Simulation summary

Within r2SCAN+rVV10, monoclinic MoInO2 (P2_1/m) is found to have a mean surface energy of the equilibrium shape of 0.88 J/m², a share of the equilibrium shape on its main form of face of 34 %, a flatness of the equilibrium shape of 1.55, an elongation of the equilibrium shape of 1.12, a sphericity of the equilibrium shape of 0.86 and a formation energy of a 5 nm particle of -1.485 eV per atom.